Calculated properties

Formula & Space group & System & Theory & Remark & Result \\
\hline
β-Si$_3$N$_4$ & P6$_3$/m & missing Si atom (VSi), charge -3, spin 1/2, about Cs symmetry & PBEsol on HSE06 geometries & - & total spin population on the N atoms 0.94 electrons; total spin population on the Si atoms 0.06 electrons \\
Si2N2O & Cmc21 & vacancy of N, charge +2, spin 1/2, about C1 symmetry & HSE06 & this charge is never the stable one & total spin population on the N atoms 0.24 electrons; total spin population on the O atoms 0.09 electrons; total spin population on the Si atoms 0.67 electrons \\